Computed values

gallium(III) arsenide (GaAs), copper dopant on a gallium site complexed with arsenic on the gallium site (Cu_Ga–As_Ga), charge 0, atom: As with 4 As at 2.49 to 2.50 Å, part of the defect by HSE06 ΔSCF on r²SCAN geometries (remark: such values missed their lab check; one k-point can split like atoms by about 0.3 eV) -> As 3d binding energy shift with respect to the pristine bulk 1.84 eV